Simulation summary

## Σ5 (210)[001] symmetric tilt coincidence-site-lattice boundary in CsCl-type NiAl with Mn occupying the Al site, one segregated atom for every 0.73 nm² of boundary
GGA-PBEsol results
remark: not checked against measurements
segregation energy from a substitutional site in bulk NiAl (negative if bound) (most stable site): -0.26 eV

## P substituting for Ni at the coincidence interface of NiAl(110) with N-terminated wurtzite AlN(000-1), one solute atom per 0.93 nm², matched at 8:11 surface cells, rotated by 12.4°, AlN strained by 3.7% and -2.7%
r²SCAN results
remark: not checked against measurements; an idealized interface, with no sites tried inside the AlN; the solute relaxes over 1 Å off that site
segregation energy from a substitutional site in bulk NiAl (negative if bound) (most stable site): -2.29 eV